First-principles data

Q: What does PBE+U give for Sr2MnVO5 [Ima2, no. 46]?
A: The net magnetization is 0.67 μB/atom.

Task: estimate the revTPSS result for Ti2Ni2GeSi [Pmn21, no. 31] (remark: doubtful: the average over energy may be far from the value at the Fermi level itself, and can even change the other way).
Answer: density of electronic states g(E) within roughly 0.4 eV on either side of the Fermi level 0.555 states/eV per atom